compound & case & method & remark & result \\
\hline
clean Cu(111) surface & RuO4 adsorbed on a full inhibitor layer of ethanethiol (bound by EtSH → C2H5S* + ½ H2; 6.1 per nm²), less one molecule per cell,, 1.48 nm² slab cell, gas phase at 10 Pa & transition-state theory on rev-vdW-DF2//r2SCAN+rVV10 & not checked against measurements; the inhibitors move aside, over an unknown barrier; with estimated vibrations & log10 of the equilibrium fractional coverage by the intact molecule, ignoring reactions (250 °C) 0.0 \\
amorphous SiO$_{2}$ surface with an OH density of 4.1 nm⁻² & bis(cyclopentadienyl)dimethylhafnium adsorbed on a full inhibitor layer of trimethoxy(propyl)silane (bound by Si(nPr)(OMe)3 + H* → SiC5H13O2* + CH4O; 2.8 per nm²), 1.45 nm² slab cell, gas phase at 10 Pa & transition-state theory on HSE06-D3(BJ)//r2SCAN+rVV10 & not checked against measurements; one patch of a glass that a learned potential made; the slab has a lower form; with estimated vibrations & log10 of the equilibrium fractional coverage by the intact molecule, ignoring reactions (250 °C) -8.6 \\
amorphous Si3N4 with 4.3 NH2 and 4.3 NH per nm² & bis(2,4-dimethylpentadienyl)ruthenium adsorbed, 1.16 nm² cell, gas at 10 Pa & transition-state theory on r2SCAN+rVV10 & not checked against measurements; one patch of a glass that a learned potential made; the slab has a lower form & log10 of the equilibrium fractional coverage by the intact molecule, ignoring reactions (250 °C) -6.1 \\
amorphous Al$_{2}$O$_{3}$ surface with an OH density of 7.2 nm⁻² & dicarbonyl(cyclopentadienyl)cobalt adsorbed, 1.11 nm² slab cell, gas phase at 10 Pa & transition-state theory on r2SCAN+rVV10 & not checked against measurements; includes a surface proton's move; one patch of a glass that a learned potential made; the slab has a lower form & log10 of the equilibrium fractional coverage by the intact molecule, ignoring reactions (250 °C) -6.0 \\
clean Ru(0001) surface & MoCl5 adsorbed on a full inhibitor layer of butanethiol (bound by BuSH → C4H9S* + ½ H2; 5.7 per nm²), 1.57 nm² slab cell, gas phase at 10 Pa & transition-state theory on r2SCAN+rVV10 & not checked against measurements; each molecule is taken to wait as the bound ion; the adsorbed precursor is ionized, so this holds only at about one per cell; with estimated vibrations & log10 of the equilibrium fractional coverage by the intact molecule, ignoring reactions (400 °C) -1.8 \\
bare W(110) & SiH3(NSi2H6) adsorbed on a full inhibitor layer of (dimethylamino)trimethylsilane (bound by SiMe3(NMe2) → SiC5H14N* + ½ H2; 2.0 per nm²), less one molecule per cell,, 1.48 nm² cell, gas at 10 Pa & transition-state theory on rev-vdW-DF2//r2SCAN+rVV10 & not checked against measurements; with estimated vibrations & log10 of the equilibrium fractional coverage by the intact molecule, ignoring reactions (250 °C) 0.0 \\
hydroxylated monoclinic ZrO$_{2}$($\bar{1}$11) facet bearing 4.5 bridging OH groups per square nanometer & tetrakis(dimethylamido)hafnium adsorbed on a full inhibitor layer of ethanol (bound by EtOH + OH* → C2H5O* + H2O; 4.5 per nm²), 1.33 nm² slab cell, gas phase at 10 Pa & transition-state theory on r2SCAN+rVV10 & not checked against measurements; with estimated vibrations & log10 of the equilibrium fractional coverage by the intact molecule, ignoring reactions (250 °C) -9.8 \\
amorphous TiO$_{2}$ surface with an OH density of 4.1 nm⁻² & tricarbonyl(cycloheptatriene)molybdenum adsorbed, 1.46 nm² slab cell, gas phase at 10 Pa & transition-state theory on ωB97M-V//r2SCAN+rVV10 & not checked against measurements; one patch of a glass that a learned potential made & log10 of the equilibrium fractional coverage by the intact molecule, ignoring reactions (250 °C) -4.8 \\
amorphous HfO2 with 6.7 OH per nm² & methanethiol adsorbed, 1.19 nm² cell, gas at 10 Pa & transition-state theory on r2SCAN+rVV10 & not checked against measurements; one patch of a glass that a learned potential made & log10 of the equilibrium fractional coverage by the intact molecule, ignoring reactions (250 °C) -4.7 \\
bare TiN(100) surface & MoO2Br2 adsorbed on a full inhibitor layer of butanethiol (bound by BuSH → C4H9S* + ½ H2; 5.6 per nm²), 1.78 nm² slab cell, gas phase at 10 Pa & transition-state theory on optB88-vdW//r2SCAN+rVV10 & not checked against measurements; the reference layer relaxed to a lower form; with estimated vibrations & log10 of the equilibrium fractional coverage by the intact molecule, ignoring reactions (400 °C) -10.4 \\